When an O vacancy near the interface of a HfO2 and SiO2 bilayer on Si(001), HfO2 outermost (0.4 Å into the amorphous SiO2 from interface 3, the second interface of SiO2 with HfO2, at a site bonded to 2 Hf + 1 Si) is calculated with HISS (remark: one site in one model; one charge is only metastable; the same calculation in HSE06 missed its lab check), the transition level above valence band of Si (+1/0) is -1.26 eV. When N on Si's site near the interface of SiO2 on Si(001) (1.5 Å into the Si from interface 2, at a site bonded to 2 O + 2 Si) is calculated with TASK (remark: one site in one model; one charge is only metastable; a nearby site is lower; a lower state of another sort isn't counted; includes a wider rearrangement of the stack; its rebonding leaves an atom further out short of a bond; the same calculation in HSE06 missed its lab check), the transition level above valence band of Si (-1/-2) is 3.69 eV and the transition level above valence band of Si (-1/-3) is 2.55 eV.